First-principles data

harmonic transition-state theory on optB88-vdW//rev-vdW-DF2 gives the dissociation of adsorbed SiH3F into adsorbed SiH2F and H on Mo(110) (remark: the same calculation in rev-vdW-DF2 missed its lab check on barriers; it probably has a faster way to split) a log10(k_1/s⁻¹), forward step, T = 200 °C of 12.8, a log10(k_1/s⁻¹), forward step, T = 300 °C of 12.8, a log10(k_1/s⁻¹), forward step, T = 400 °C of 12.8, a base-10 logarithm of the per-site reverse rate constant in s⁻¹ at 300 °C and unit coverages of 8.7 and a log10 of the reaction probability per gas-surface collision at 300 °C of 0.0.
harmonic transition-state theory on optB88-vdW//rev-vdW-DF2 gives the dissociation of adsorbed CH3C(O)2CHC(CH)O into adsorbed CH3C(O)2CC(CH)O and H on Ru(10-15) (remark: the same calculation in rev-vdW-DF2 missed its lab check on barriers) a log10(k_1/s⁻¹), forward step, T = 200 °C of 8.4, a log10(k_1/s⁻¹), forward step, T = 300 °C of 9.2, a log10(k_1/s⁻¹), forward step, T = 400 °C of 9.9 and a base-10 logarithm of the per-site reverse rate constant in s⁻¹ at 300 °C and unit coverages of 5.8.
harmonic transition-state theory on optB88-vdW//rev-vdW-DF2 gives RhCl(CO)2(ads) → RhCl(CO)(ads) + CO(ads) on H-covered Rh(111), initial H coverage 6.0 atoms nm⁻² (slab area 1.01 × 10⁻¹⁴ cm² per cell) (remark: the same calculation in rev-vdW-DF2 missed its lab check on clean surfaces' barriers; the saddle has no imaginary mode on a rigid slab; the saddle is mainly another motion than the bond's breaking; may be too fast, as any rise to the separated fragments isn't counted) a log10(k_1/s⁻¹), forward step, T = 200 °C of 11.0, a log10(k_1/s⁻¹), forward step, T = 300 °C of 11.3, a log10(k_1/s⁻¹), forward step, T = 400 °C of 11.5 and a log10 of the probability of reaction per impinging gas molecule at 300 °C, provided the layer does not block it of 0.0.
harmonic transition-state theory on rev-vdW-DF2 predicts that SiHBr2_ads → SiHBr_ads + Br_ads on silicon-terminated tetragonal MoSi2(112) (remark: this method missed its lab check on barriers; the saddle is mainly another motion than the bond's breaking) has a log10(k_1/s⁻¹), forward step, T = 200 °C of 10.9, a log10(k_1/s⁻¹), forward step, T = 300 °C of 11.2, a log10(k_1/s⁻¹), forward step, T = 400 °C of 11.3 and a base-10 logarithm of the per-site reverse rate constant in s⁻¹ at 300 °C and unit coverages of 7.2.
harmonic transition-state theory on rev-vdW-DF2 predicts that the fragmentation of adsorbed Al(C2H5)F into AlF and C2H5 adspecies on Al-terminated RuAl(100) (remark: this method missed its lab check on barriers) has a log10(k_1/s⁻¹), forward step, T = 200 °C of 7.7, a log10(k_1/s⁻¹), forward step, T = 300 °C of 8.6, a log10(k_1/s⁻¹), forward step, T = 400 °C of 9.2 and a base-10 logarithm of the per-site reverse rate constant in s⁻¹ at 300 °C and unit coverages of 10.8.
harmonic transition-state theory on rev-vdW-DF2 predicts that the surface step Ir(CH3C(O)CC(CH3)O)(C2H4)2* → Ir(C2H4)2* + CH3C(O)CC(CH3)O* on the Ir(211) surface (remark: this method missed its lab check on barriers) has a log10(k_1/s⁻¹), forward step, T = 200 °C of 10.4, a log10(k_1/s⁻¹), forward step, T = 300 °C of 10.9, a log10(k_1/s⁻¹), forward step, T = 400 °C of 11.3 and a base-10 logarithm of the per-site reverse rate constant in s⁻¹ at 300 °C and unit coverages of 1.5.